Task: estimate the PET-OMat-S (machine-learned potential) result for cubic TaCoCu4 in F-43m.
Answer: bulk modulus 179 GPa

Q: What does hybrid DFT (HSE06) give for trigonal AgTlGeCl6 in P312?
A: The bulk modulus is 15 GPa.